DFT results

Na3HfTaSi3O12 (space group Cc) was studied in DFT-HSE06 (remark: without LO-TO splitting), where its highest-frequency Γ mode without LO–TO splitting equals 1142 cm-1.

Fe4Al3Si(211) (space group I4/mmm, #139) was studied in DFT-r2SCAN, where its surface energy γ equals 1.9 J m-2.

Within r²SCAN, without spin-orbit coupling, over all directions, corundum-type Lu2S3 is found to have an electron effective mass m* of 0.99 m₀.

Within r²SCAN+DMFT at 600 K with a fixed double counting, paramagnetic, from the conductivity under 0.5 eV, MgMn2 (space group P6_3/mmc, #194) (double counting: fixed, bands: r2scan, kelvin: 600, wavelength: 5000) is found to have a DMFT plasma frequency from the optical conductivity below 0.5 eV of 3.82 eV.

Within DFT-r2SCAN, Ba8Nb7O24 (space group P3m1, #156) is found to have a spin polarization of the current (negative for minority spin) of 29 %, a minimum plasma energy ħω_p over all directions of 0.04 eV, a free-carrier plasma frequency along the direction where it is highest of 1.23 eV, a ρλ product of 110.1 10⁻¹⁶ Ω m², a product of bulk resistivity and mean free path along the most favourable axis of 73.5 10⁻¹⁶ Ω m² and an rms electron velocity at the Fermi level of 2.07 10⁵ m/s.

In2Te (space group R-3m, #166) (spin-orbit: if heavy) was studied in Eliashberg theory (on r²SCAN's linear response, with PBEsol's spin-orbit correction), where its coherence length ξ of the defect-free superconductor from r2SCAN, with any correction for spin-orbit interaction equals 157 nm, its r2SCAN Fermi-surface spread of the superconducting gap Δk, including any spin-orbit correction equals 44 % and its λep⟨(ħω)²⟩ in r²SCAN, including any correction for spin–orbit coupling equals 56 meV².

Within DFT-r2SCAN, BaPd5Ge3 (space group Cmcm, #63) is found to have a room-temperature resistivity of 47 micro-ohm cm.

Ca2Pd6As5 (space group I4/mmm, #139) was studied in phonons alone in r²SCAN, at 300 K, where its electron MFP at 300 K (r²SCAN, incl. SOC correction if any) equals 3.4 nm and its intrinsic (phonon-limited) resistivity ρ at 300 K equals 46.60 micro-ohm cm.

Within DFT-r2SCAN, Ni7Cu2 (space group P-31m, #162) is found to have a bulk modulus B of 205 GPa.

Within r²SCAN+rVV10, HgSn3SbAs (space group P2_1/m, #11) is found to have an average volume per atom of 26 Å3/atom.

Within DFT-r2SCAN, CaMgNi4 (space group F-43m, #216) is found to have a volumetric mass density of 5.93 g/cm³, a signed distance to the hull of all other phases (positive above) of 7 meV/atom, an energy of cohesion of 3.87 eV/atom and a Fermi-level density of states of 0.71 per eV per atom.

Within DFT-HSE06, BaSiN2 (space group Cmce, #64) is found to have a largest eigenvalue of the κl tensor at 300 K (HSE06 + BTE) of 8.75 W/(m·K).